Simulation summary

orthorhombic Ni3Pt2Fe3 (Pmmm), +3% shear strain between [100] and [010] | PET-OMat-S (machine-learned potential) | energy relative to the unstrained cell: 4.236 meV/atom | shear stress: 3.631 GPa
CaReH9 (P63/mmc) | LDA | calculated smallest direct gap: 2.737 eV
Ag3Cu3Sn2 (Pm), +1.5% biaxial strain in the (001) plane | MACE-MPA-0 (machine-learned potential) | energy relative to the unstrained cell: 2.517 meV/atom | mean in-plane stress, positive in tension: 1.561 GPa
cubic HfTe2 (Fd-3m) | LAK (remark: doubtful: it includes the strain energy of another functional's geometry) | formation energy: -0.79 eV/atom
cubic AlFe3C (Pm-3m), on the lattice of Ti3AlC | PBEsol | lowest optical phonon at the zone centre (negative if imaginary): 107.8 cm⁻¹
anatase-type SnO2, +2% uniaxial strain along [001] | LDA | lattice constant a: 3.954 Å | lattice constant c: 10.41 Å | density: 6.148 g/cm³ | mean distance to the nearest neighbour: 2.042 Å | shortest distance from O to its first shell of neighbours: 2.042 Å | longest distance from O to its first shell of neighbours: 2.091 Å; vs experimental value: unstrained SnO2 (cassiterite, P42/mnm): density = 6.99 g/cm³ (pure material)
rhombohedral Mn4SiGe3 (R3), -3% biaxial strain in the (11-20) plane | PBE (remark: doubtful: the run may have ended in a false, metastable or unconverged electronic or spin state) | volume: 12.3 Å³/atom
PtRh2Al3 (Cmmm) | WC | density of states within about 0.2 eV of the Fermi level: 0.263 states/eV per atom